Pt6CdAl (P4/mmm) was studied in GGA-PBEsol, where its elastic constant C33 equals 307.2 GPa, its elastic constant C44 equals 104.0 GPa, its Poisson's ratio (Hill average) equals 0.354, its longitudinal speed of sound in a polycrystal equals 4.353 km/s, its transverse speed of sound in a polycrystal equals 2.070 km/s and its elastic Debye temperature equals 280.2 K.

Within r2SCAN+D3(BJ), rhombohedral COSe (R3m) (fixed COS cell) is found to have an elastic constant C33 of 58.80 GPa, an elastic constant C44 of 4.11 GPa and a Poisson's ratio (Hill average) of 0.278.

Within r²SCAN, rhombohedral CsTiS$_{2}$ (R3m) is found to have an elastic constant C33 of 124.8 GPa, an elastic constant C44 of 29.56 GPa, a largest spin moment on one atom of 0.843 μB, a Poisson's ratio (Hill average) of 0.223, a longitudinal speed of sound in a polycrystal of 4.529 km/s and a transverse speed of sound in a polycrystal of 2.704 km/s.

rhombohedral CaZrN$_{2}$ (R$\bar{3}$m) was studied in vdW-DF3-opt2, where its elastic constant C33 equals 338.5 GPa, its elastic constant C44 equals 117.7 GPa, its Poisson's ratio (Hill average) equals 0.196, its longitudinal speed of sound in a polycrystal equals 8.307 km/s, its transverse speed of sound in a polycrystal equals 5.106 km/s and its elastic Debye temperature equals 710.6 K.

Within HSE, hexagonal MnAl$_{6}$Ge$_{2}$ (P$\bar{6}$2m) (fixed MnAl$_{6}$Si$_{2}$ cell) is found to have an elastic constant C33 of 165.1 GPa, an elastic constant C44 of 74.02 GPa, a Poisson's ratio (Hill average) of 0.264, a longitudinal speed of sound in a polycrystal of 6.825 km/s, a transverse speed of sound in a polycrystal of 3.866 km/s and an elastic Debye temperature of 517.4 K.

tetragonal V$_{2}$CrIr$_{9}$ (P4/mmm) was studied in GGA-PBEsol, where its elastic constant C33 equals 594.3 GPa, its elastic constant C44 equals 289.7 GPa, its Poisson's ratio (Hill average) equals 0.221, its longitudinal speed of sound in a polycrystal equals 5.921 km/s, its transverse speed of sound in a polycrystal equals 3.543 km/s and its elastic Debye temperature equals 489.1 K.

Al3Se3S (R-3m) was studied in GGA-PBEsol, where its elastic constant C33 equals 121.5 GPa, its elastic constant C44 equals 13.11 GPa, its Poisson's ratio (Hill average) equals 0.377, its longitudinal speed of sound in a polycrystal equals 4.894 km/s, its transverse speed of sound in a polycrystal equals 2.175 km/s and its elastic Debye temperature equals 267.3 K.

Within GGA-PBEsol, trigonal Ga$_{3}$AlNAs$_{3}$ (P3m1) is found to have an elastic constant C33 of 173.2 GPa, an elastic constant C44 of 33.59 GPa, a Poisson's ratio (Hill average) of 0.318, a Vickers hardness (empirical estimate) of 4.930 GPa, a longitudinal speed of sound in a polycrystal of 4.961 km/s and a transverse speed of sound in a polycrystal of 2.562 km/s.

trigonal CuNi$_{7}$Sn$_{8}$ (P$\bar{3}$m1) was studied in r²SCAN, where its elastic constant C33 equals 201.9 GPa, its elastic constant C44 equals 83.57 GPa, its Poisson's ratio (Hill average) equals 0.302, its longitudinal speed of sound in a polycrystal equals 4.757 km/s, its transverse speed of sound in a polycrystal equals 2.535 km/s and its elastic Debye temperature equals 326.8 K.

HfZrAl (P63/mmc) was studied in BEEF-vdW, where its elastic constant C33 equals 195.4 GPa, its elastic constant C44 equals 61.85 GPa, its Poisson's ratio (Hill average) equals 0.274, its longitudinal speed of sound in a polycrystal equals 4.829 km/s, its transverse speed of sound in a polycrystal equals 2.693 km/s and its elastic Debye temperature equals 327.3 K.

rhombohedral ordered In$_{0.25}$Ga$_{0.75}$N (R3m) was studied in GGA-PBEsol, where its elastic constant C33 equals 358.8 GPa, its elastic constant C44 equals 70.76 GPa, its Poisson's ratio (Hill average) equals 0.284, its Vickers hardness (empirical estimate) equals 12.85 GPa, its longitudinal speed of sound in a polycrystal equals 6.651 km/s and its transverse speed of sound in a polycrystal equals 3.651 km/s.

Within r²SCAN, trigonal Cd$_{4}$HgZnTe$_{6}$ (P3m1) is found to have an elastic constant C33 of 76.95 GPa, an elastic constant C44 of 12.47 GPa, a Poisson's ratio (Hill average) of 0.340, a longitudinal speed of sound in a polycrystal of 3.188 km/s, a transverse speed of sound in a polycrystal of 1.571 km/s and an elastic Debye temperature of 162.2 K.

Within r²SCAN, hexagonal Lu$_{3}$O (P6$_{3}$/mcm) (fixed Sc$_{3}$O cell) is found to have an elastic constant C33 of 213.0 GPa, an elastic constant C44 of 68.86 GPa, a Poisson's ratio (Hill average) of 0.276, a longitudinal speed of sound in a polycrystal of 4.184 km/s, a transverse speed of sound in a polycrystal of 2.328 km/s and an elastic Debye temperature of 292.8 K.

Within r²SCAN, Ac2SeH4 (R-3m) (on the lattice of Ac2SH4) is found to have an elastic constant C33 of 138.7 GPa, an elastic constant C44 of 30.89 GPa, a Poisson's ratio (Hill average) of 0.265, a longitudinal speed of sound in a polycrystal of 4.159 km/s, a transverse speed of sound in a polycrystal of 2.351 km/s and an elastic Debye temperature of 305.0 K.

Ti2Cu2Co2ZnAl (P-4m2) was studied in r²SCAN, where its elastic constant C33 equals 212.8 GPa, its elastic constant C44 equals 101.0 GPa, its Poisson's ratio (Hill average) equals 0.334, its longitudinal speed of sound in a polycrystal equals 6.003 km/s, its transverse speed of sound in a polycrystal equals 2.999 km/s and its elastic Debye temperature equals 430.4 K.

Within r²SCAN, hexagonal TiNi$_{7}$ (P$\bar{6}$m2) (remark: doubtful) is found to have an elastic constant C33 of 348.6 GPa, an elastic constant C44 of 61.20 GPa, a Poisson's ratio (Hill average) of 0.342, a longitudinal speed of sound in a polycrystal of 5.981 km/s, a transverse speed of sound in a polycrystal of 2.929 km/s and an elastic Debye temperature of 440.8 K.

tetragonal Pd$_{2}$AuSn (P4/mmm) was studied in GGA-PBEsol, where its elastic constant C33 equals 177.2 GPa, its elastic constant C44 equals 23.12 GPa, its Poisson's ratio (Hill average) equals 0.434, its longitudinal speed of sound in a polycrystal equals 3.793 km/s, its transverse speed of sound in a polycrystal equals 1.291 km/s and its elastic Debye temperature equals 171.6 K.

Within r²SCAN, rhombohedral NaLiPb$_{2}$Cl$_{6}$ (R3) (fixed NaLiSn$_{2}$Cl$_{6}$ cell) is found to have an elastic constant C33 of 23.37 GPa, an elastic constant C44 of 10.03 GPa, a Poisson's ratio (Hill average) of 0.310, a longitudinal speed of sound in a polycrystal of 2.699 km/s, a transverse speed of sound in a polycrystal of 1.415 km/s and an elastic Debye temperature of 155.8 K.

scheelite-type calcium molybdenum oxide (I4$_{1}$/a) was studied in GGA-PBEsol, where its elastic constant C33 equals 127.8 GPa, its elastic constant C44 equals 33.29 GPa, its Poisson's ratio (Hill average) equals 0.306, its longitudinal speed of sound in a polycrystal equals 5.510 km/s, its transverse speed of sound in a polycrystal equals 2.914 km/s and its elastic Debye temperature equals 415.3 K. In the lab, it shows a C33 of 126.5 GPa (single crystal), a C44 of 36.9 GPa (tetragonal 4/m, single crystal), a Poisson's ratio of 0.29, a longitudinal speed of sound of 5.601 km/s (tetragonal, single crystal, 298 K, Hill average of single-crystal constants, adiabatic, ultrasonic pulse), a transverse speed of sound of 3.066 km/s (tetragonal, single crystal, 298 K, Hill average of single-crystal constants, adiabatic, ultrasonic pulse) and a Debye temperature of 432.8 K (298 K, from elastic constants, Hill average from single-crystal elastic constants, ultrasonic pulse).

hexagonal YZr$_{3}$N$_{4}$ (P6$_{3}$/mmc) was studied in r²SCAN, where its elastic constant C33 equals 433.8 GPa, its elastic constant C44 equals 154.6 GPa, its Poisson's ratio (Hill average) equals 0.235, its longitudinal speed of sound in a polycrystal equals 7.934 km/s, its transverse speed of sound in a polycrystal equals 4.670 km/s and its elastic Debye temperature equals 662.3 K.

Within r²SCAN, BaFeTeO6 (P312) is found to have an elastic constant C33 of 126.5 GPa, an elastic constant C44 of 37.04 GPa, a largest spin moment on one atom of 1.814 μB, a Poisson's ratio (Hill average) of 0.309, a longitudinal speed of sound in a polycrystal of 5.585 km/s and a transverse speed of sound in a polycrystal of 2.937 km/s.

Within GGA-PBEsol, rhombohedral IrAlF$_{6}$ (R$\bar{3}$) is found to have an elastic constant C33 of 108.2 GPa, an elastic constant C44 of 73.24 GPa, a Poisson's ratio (Hill average) of 0.164, a longitudinal speed of sound in a polycrystal of 4.074 km/s, a transverse speed of sound in a polycrystal of 2.584 km/s and an elastic Debye temperature of 375.1 K.

Within GGA-PBEsol, tetragonal Cu$_{2}$CoAl$_{4}$ (P4/mmm) is found to have an elastic constant C33 of 205.9 GPa, an elastic constant C44 of 89.92 GPa, a Poisson's ratio (Hill average) of 0.276, a longitudinal speed of sound in a polycrystal of 6.590 km/s, a transverse speed of sound in a polycrystal of 3.664 km/s and an elastic Debye temperature of 509.7 K.

tetragonal Nb$_{2}$TaAu$_{2}$ (I4/mmm) was studied in GGA-PBEsol, where its elastic constant C33 equals 303.7 GPa, its elastic constant C44 equals 80.23 GPa, its Poisson's ratio (Hill average) equals 0.341, its longitudinal speed of sound in a polycrystal equals 4.514 km/s, its transverse speed of sound in a polycrystal equals 2.219 km/s and its elastic Debye temperature equals 287.1 K.